DFT results

formula; space group; system; theory; remark; result; observed
LaPt2GeSi; Pmm2; +4.5% biaxial strain in the (100) plane, other dimensions held; DFT-PBEsol; -; "mean distance to the nearest neighbour 2.686 Å; shortest distance from Si to its first shell of neighbours 2.498 Å; longest distance from Si to its first shell of neighbours 2.586 Å"; -
rhombohedral PbCdSSe; R3m; -; HSE06@PBE; -; calculated smallest direct gap 2.055 eV; -
tetragonal Ba₂ZrTiO₆; P4mm; (110) in-plane biaxial strain of -1.5%; DFT-PBE; -; volume 14 Å³/atom; -
rhombohedral K₄PtPd; R3̄m; -; DFT-PBEsol; -; "elastic constant C33 21.79 GPa; elastic constant C44 8.14 GPa; Poisson's ratio (Hill average) 0.294; longitudinal speed of sound in a polycrystal 2.595 km/s; transverse speed of sound in a polycrystal 1.403 km/s; elastic Debye temperature 141.1 K"; -
orthorhombic AgNO₂; Imm2; -1.2% strain applied along the [100] axis; PET-MAD-S 1.6+D3(BJ) (machine-learned potential); -; "energy relative to the unstrained cell 0.053 meV/atom; uniaxial stress, positive in tension -0.135 GPa"; -
MnZnSe2; Cm; -; DFT-PBEsol; -; "density 5.054 g/cm³; mean distance to the nearest neighbour 2.438 Å; lattice constant a 6.838 Å; lattice constant b 4.019 Å; lattice constant c 7.029 Å; β of the conventional cell 108.8 °"; Zn0.5Mn0.5Se (alloy, wurtzite, P63mc): density = 4.7869 g/cm³ (X-ray density, X-ray diffraction)
WMoIrPt; Pmm2; -1% uniaxial strain along [001]; revPBE; -; "density of states within about 0.2 eV of the Fermi level 0.510 states/eV per atom; mean Fermi velocity 5.272 10⁵ m/s"; -
monoclinic WMoSi₄; P2; -; WC; doubtful: it includes the strain energy of another functional's geometry; formation energy -0.4 eV/atom; -